First-principles data

monoclinic double perovskite Sr<sub>2</sub>CaMoO<sub>6</sub>, Li-for-Sr substitution (LiSr) | r²SCAN with HSE06 band edges | number of unpaired electrons in the +1 charge state: 0.00 | number of unpaired electrons in the 0 charge state: 1 | number of unpaired electrons in the -1 charge state: 0.00
gallium vanadate (space group #63), vacancy on the Ga sublattice (v<sub>Ga</sub>) | r²SCAN with HSE06 band edges (remark: further charges may be stable) | number of unpaired electrons in the +2 charge state: 1 | number of unpaired electrons in the +1 charge state: 0.00 | number of unpaired electrons in the 0 charge state: 1 | number of unpaired electrons in the -1 charge state: 0.00 | number of unpaired electrons in the -2 charge state: 1 | number of unpaired electrons in the -3 charge state: 0.00
SnB4O7 (space group Pmn21), interstitial Sn | r²SCAN with HSE06 band edges (remark: further charges may be stable) | number of unpaired electrons in the +4 charge state: 0.00 | number of unpaired electrons in the +2 charge state: 0.00 | number of unpaired electrons in the +1 charge state: 1 | number of unpaired electrons in the 0 charge state: 0.00
SrZnPF (space group #129), Zn-on-Sr antisite defect (ZnSr) | r²SCAN with HSE06 band edges | number of unpaired electrons in the 0 charge state: 0.00 | number of unpaired electrons in the -1 charge state: 1 | number of unpaired electrons in the -2 charge state: 0.00
rock-salt barium selenide, vacancy on the Ba sublattice (VBa) | r²SCAN+rVV10 with HSE06 band edges | number of unpaired electrons in the -1 charge state: 1 | number of unpaired electrons in the -2 charge state: 0.00
wolframite InTaO4 (space group P2/c), interstitial H | r²SCAN with HSE06 band edges | number of unpaired electrons in the +1 charge state: 0.00 | number of unpaired electrons in the 0 charge state: 1 | number of unpaired electrons in the -1 charge state: 0.00
YMgInS<sub>4</sub> (space group #74), Li-for-Mg substitution (LiMg) | r²SCAN with HSE06 band edges | number of unpaired electrons in the +3 charge state: 0.00 | number of unpaired electrons in the 0 charge state: 1 | number of unpaired electrons in the -1 charge state: 0.00
PZT 50/50 (space group #99), vacancy on the O sublattice (VO), crystallographic site 4d, (x, y, z) = (0.26, 0.26, 0.35) | r²SCAN with HSE06 band edges (remark: further charges may be stable) | number of unpaired electrons in the +2 charge state: 0.00 | number of unpaired electrons in the +1 charge state: 1 | number of unpaired electrons in the 0 charge state: 0.00
ZnAs2 (space group P43212), As vacancy, site 8b at 0.0 0.98 0.87 | r²SCAN with HSE06 band edges | number of unpaired electrons in the +1 charge state: 0.00 | number of unpaired electrons in the 0 charge state: 1 | number of unpaired electrons in the -1 charge state: 0.00
SrAl2S4 (space group Fddd), Mg on Al's site, site 32h at 0.08 0.3 0.25 | r²SCAN with HSE06 band edges (remark: further charges may be stable) | number of unpaired electrons in the +3 charge state: 0.00 | number of unpaired electrons in the +1 charge state: 0.00 | number of unpaired electrons in the 0 charge state: 1 | number of unpaired electrons in the -1 charge state: 0.00
Ca<sub>2</sub>ZrTiSi<sub>2</sub>O<sub>10</sub> (space group #2), Nb-for-Ti substitution (NbTi) | r²SCAN with HSE06 band edges | number of unpaired electrons in the +1 charge state: 0.00 | number of unpaired electrons in the 0 charge state: 1
2H-AgCoO2 (space group P63/mmc), interstitial O | r²SCAN with HSE06 band edges (remark: further charges may be stable) | number of unpaired electrons in the 0 charge state: 0.00 | number of unpaired electrons in the -1 charge state: 1
Sr<sub>3</sub>O(CO<sub>4</sub>) (space group #140), N-for-O substitution (NO), 16l site at (0.12, 0.62, 0.33) | r²SCAN with HSE06 band edges | number of unpaired electrons in the +2 charge state: 1 | number of unpaired electrons in the +1 charge state: 0.00 | number of unpaired electrons in the 0 charge state: 1 | number of unpaired electrons in the -1 charge state: 0.00
BaCa<sub>5</sub>Te<sub>6</sub> (space group #12), Mn-for-Ca substitution (MnCa), crystallographic site 2d, (x, y, z) = (0, 0.5, 0.5) | r²SCAN+rVV10 with HSE06 band edges | number of unpaired electrons in the +1 charge state: 4 | number of unpaired electrons in the 0 charge state: 5
Sr<sub>2</sub>VN<sub>3</sub> (space group #15), vanadium interstitial | r²SCAN with HSE06 band edges | number of unpaired electrons in the +5 charge state: 0.00 | number of unpaired electrons in the +4 charge state: 1 | number of unpaired electrons in the +3 charge state: 2 | number of unpaired electrons in the +2 charge state: 3
Sr<sub>2</sub>YSbO<sub>6</sub> (space group #14), Mg-for-Y substitution (MgY) | r²SCAN with HSE06 band edges | number of unpaired electrons in the +2 charge state: 1 | number of unpaired electrons in the +1 charge state: 0.00 | number of unpaired electrons in the 0 charge state: 1 | number of unpaired electrons in the -1 charge state: 0.00